DFT results

compound	space group	case	theory	remark	result
SnSeS	-	freestanding sheet	PBE	doubtful	electron affinity 5.29 eV
rhombohedral Bi2RuFeO6	R3	-	PBE	-	net magnetic moment 0.54 μB per atom